Computed values

- anti-CdI2-type dititanium oxide, Au at the Ti position, 12.5% Au: r2SCAN+D3(BJ)-ATM DOS near E_F (about ±0.4 eV) 0.586 states/eV per atom